Computed values

- Ti3Cr2 in R-3m: r2SCAN density of electronic states g(E) within roughly 0.2 eV on either side of the Fermi level 0.790 states/eV per atom
- barium copper gallium germanide (BaCu2GaGe) in No. 119: LDA (VWN) density of electronic states g(E) within roughly 0.2 eV on either side of the Fermi level 0.563 states/eV per atom